Calculated properties

PBEsol on HSE06 geometries predicts that an Au_Zn center in zinc oxide (charge 0, spin 1/2, about Cs symmetry, nucleus: Zn with 4 O at 1.95 to 2.02 Å, 2.97 Å from the atom with the most spin, mean of 2 alike) has a quadrupole coupling eQVzz/h of ⁶⁷Zn of 9.74 MHz and a net spin on the atom (in its Voronoi cell) of 0.011 electrons.